Calculated properties

Q: What does DD-PBE0 on HSE06 geometries give for a C–N defect pair (C_O–N_O) in alpha-aluminum(III) oxide (charge +2, spin 1/2, about C1 symmetry, nucleus: O with 4 Al at 1.84 to 1.96 Å, 2.64 Å from the atom with the most spin)?
A: The isotropic part of the ¹⁷O hyperfine tensor is -11.6 MHz, the A_dip(¹⁷O) (A∥ = A_iso + 2A_dip) is -4.22 MHz, the ¹⁷O quadrupolar coupling constant CQ is 2.23 MHz and the Voronoi spin population of the atom is 0.024 electrons.

Q: What does HSE06 hybrid DFT give for a Be-on-Ga substitution (Be_Ga) in IGZO in #160 (with the pure elements as reservoirs) (remark: not checked against measurements)?
A: The formation energy ΔEf with the Fermi level at the center of the bandgap is 0.94 eV, the energetically most favorable charge state, Fermi level halfway between VBM and CBM is -1 e, the formation energy at the VBM for charge state +1 is 0.36 eV, the formation energy at the VBM for charge state 0 is 1.15 eV and the formation energy at the VBM for charge state -1 is 2.45 eV.

Task: estimate the transition-state theory on rev-vdW-DF2//r2SCAN+rVV10 result for the reaction N-H* + Mo(MeCp)(CO)2(NO) → N-Mo(CO)2(NO)* + MeCpH (Mo(MeCp)(CO)2(NO) = dicarbonyl(methylcyclopentadienyl)(nitrosyl)molybdenum) at a full inhibitor layer of acetic acid (bound by AcOH + NH2* → C2H3O2* + NH3; 4.3 per nm²), less one molecule per cell, on amorphous Si₃N₄ with 4.3×10¹⁴ cm⁻² NH₂ and 4.3×10¹⁴ cm⁻² NH (1.16 nm² cell, gas at 10 Pa) (remark: not checked against measurements; its edge-sharing tetrahedra may be unusually reactive; one patch of a glass that a learned potential made; the slab has a lower form; with estimated vibrations).
Answer: log10 of the net turnover frequency in s⁻¹ at 150 °C, neglecting competing reactions -21.9, log10 of the net turnover frequency in s⁻¹ at 250 °C, neglecting competing reactions -18.2 and log10 of the net turnover frequency in s⁻¹ at 350 °C, neglecting competing reactions -15.6

Q: What does r2SCAN molecular dynamics give for the recoil ejection of Cl from the surface of initially adsorbate-free W(110) slab with Cl added at an areal density of 3.5 nm⁻² (kick along the outward normal to the Cl atom, which has 3 Cl-W bonds to the surface and is outermost, 0.85 nm² cell at 0 K, one trajectory after a recoil of 4.479 eV)?
A: The maximum restoring force F_max on Cl is 2.04 eV/Å, the height of the Cl atom above its initial position when the force peaks is 0.68 Å, the polar ejection angle θ as the Cl clears the surface is 6 °, the lateral kinetic energy of the Cl atom as it clears the surface is 0.01 eV, the kinetic energy in the slab upon escape of the chlorine atom is 0.06 eV and the maximum slab-atom displacement d_max as the Cl clears the surface is 0.12 Å.

Q: What does PBEsol on r2SCAN+rVV10 geometries give for rutile TiO₂ codoped with 1 Ga_Ti and 1 P_Ti per 8 f.u. (lowest arrangement found, stress-free, space group Cm, the ideal rutile cell's axes a ≤ b) (remark: not checked against measurements; functionals give different space groups)?
A: The average BEC of Ga along a is 3.71 e, the average Z*bb(Ga) is 3.71 e, the Born effective charge along c averaged over all Ga ions is 4.14 e, the average BEC of O along a is -2.64 e, the average Z*bb(O) is -2.64 e and the Born effective charge along c averaged over all O ions is -3.28 e.

Q: What does ωB97X-D3(BJ) give for gaseous Ir(O2CH)2 (name: bis(formato)iridium)?
A: The Hirshfeld charge on Ir is 0.29 e, the Hirshfeld charge on each formato ligand is -0.15 e, the Hirshfeld spin population ρ_spin(Ir) is 0.93 and the Hirshfeld spin population on each formato ligand is 0.04.

Task: estimate the r2SCAN+rVV10 result for the reaction LaBr2* + F* → La vacancy + LaFBr2(g) at a top La atom (originally bonded to 9 F) on LaF₃ (0001) (1.33 nm² cell) (remark: not checked against measurements).
Answer: energy required for desorption of the etch product 6.66 eV

Q: What does r2SCAN+rVV10 give for the removal of one surface atom as GaCl3(g) on hydroxylated β-Ga₂O₃(010) (terminal OH: 5.8 nm⁻², bridging OH: 5.8 nm⁻²) after 11.6 OH → Cl substitutions per nm² (1.37 nm² cell) (remark: not checked against measurements; a rebuilt layer, which a real surface needn't reach; an upper bound)?
A: The lowest-energy removal cost among the sites examined, any ligands taken off the surface is 1.77 eV.

Q: What does ωB97X-D3(BJ) give for gaseous ReOF2 (name: difluorooxorhenium)?
A: The zero-point energy is 0.193 eV.

Task: estimate the optB88-vdW//rev-vdW-DF2 result for the reaction CHCC* → CH* + C2* on Al/Ir-terminated IrAl(110) (remark: not checked against measurements).
Answer: reaction energy with each species adsorbed separately -0.18 eV

Task: estimate the RPBE on rescaled rev-vdW-DF2 geometries result for B in place of one Si atom 0.4 Å below the Si-terminated ZrSi2(021) surface (axes c < a < b, B relaxes off the site) (remark: the same calculation in rev-vdW-DF2 missed its lab check on pure metals).
Answer: energy change on replacing one silicon atom with boron drawn from gaseous BH₃ less 3/2 H₂, the removed atom going to solid silicon 0.39 eV and impurity segregation energy, E(this site) − E(same site type 5.3 Å deep) -0.63 eV

Q: What does r2SCAN on r2SCAN+rVV10 geometries give for one Ne atom in regular-density glassy SiO₂ (structure created by bond switching) (at one cell's lowest site, centred 2.83 Å from the nearest atom of the undisturbed glass, closest contact Ne to O 2.85 Å) (remark: not checked against measurements; the glass is a bond-switching model)?
A: The E(host + dissolved gas) − E(host) − E(free gas) is -0.06 eV.

Q: What does r2SCAN + T-matrix and Boltzmann transport give for Mo at a substitutional site (Mo_C) in cubic diamond (carbon) (charge -1, 1 unpaired electron, no free-carrier scattering) (remark: this method missed its lab check on dopants that give free carriers; leaves out scattering by the defect's spin or reorientation; rough, as its electronic state depends on the k-points; the force constants are rough)?
A: The lattice thermal conductivity at room temperature for a defect concentration of 1 × 10¹⁷ cm⁻³ is 2310 W/(m K), the 300 K lattice thermal conductivity at a defect density of 1E18 cm-3 is 2130 W/(m K), the κ_lat(300 K) at a defect concentration of 1×10¹⁹ cm⁻³ is 1420 W/(m K) and the 300 K lattice thermal conductivity at a defect density of 1E20 cm-3 is 457 W/(m K).

Task: estimate the ωB97M-V without VV10//ωB97X-D3(BJ) result for gaseous NiOBr (name: bromooxonickel) (remark: not checked against measurements).
Answer: orientationally averaged static electronic polarizability 8.06 Å3

Task: estimate the HSE06 ΔSCF on r2SCAN+rVV10 geometries result for a C atom (bonded to O and 2 C) of intact adsorbed hexafluoroacetylacetone (enol) on hydroxylated (1̄11) surface of monoclinic HfO₂ with 2.3 terminal and 2.3 bridging OH groups per nm² (coverage 0.76 per nm²) (remark: not checked against measurements; at best metastable, as a reacted form is lower; a bond of the surface opens).
Answer: C 1s core-level shift vs. gas-phase hexafluoroacetylacetone (reference C bonded to O and 2 C, 1.23, 1.43 and 1.54 Å from its non-H neighbours) -2.39 eV

Q: What does RPBE//rev-vdW-DF2 give for the reaction CH3C(CH2)C(CH3)CH3* → dmbd* + H* on Ru(10-11) (dmbd: 2,3-dimethylbutadiene) (remark: not checked against measurements)?
A: The reaction energy with each species adsorbed separately is -0.58 eV.